First-principles data

Calculations on amorphous Fe74Sn26 with r2SCAN (remark: a learned potential made the glass; some cells are partly ordered) yield a mass per unit volume of 7.87 g/cc.
With r2SCAN, we obtain for non-crystalline Fe0.53Co0.34Zr0.13 (remark: a learned potential made the glass) a density (d) of 7.869 g/cc, a mean coordination number ⟨r⟩ of 12.573, an average bond length of 2.644 angstrom and an energy of formation ΔE_f of 0.009 eV/atom.